monoclinic Ra3AsI3 (Cc, no. 9); r²SCAN+rVV10; formation energy -1.8 eV/atom
tetragonal LiFeF4 (I41md, no. 109); r²SCAN+U; largest atomic moment 4.03 μB; magnetisation 0.00 T; lead of parallel spins over the best other order -44 meV per magnetic atom